solid Ga(C5H7O3)3 (C5H7O3 has SMILES COC(=O)C=C(C)[O-]), molecular crystal, space group P-1, 2 formula units per primitive cell, hypothetical packing copied from the Al analogue by rev-vdW-DF2 (remark: this method missed its lab check on differences between like compounds; this functional's sublimation energies depend on the pseudopotentials) => enthalpy change on sublimation at 298 K 139.4 kJ mol⁻¹
bare WC(0001), ending in W, ordered monolayer of the thiol C12H26S (R-SH → RS* + ½ H2, R = dodecyl), 5.47 molecules/nm², 2 per cell by rev-vdW-DF2 (remark: this kind of calculation missed its lab check) => d_SAM (top uncoated-surface atom to top adsorbate atom, excl. H) 15.6 Å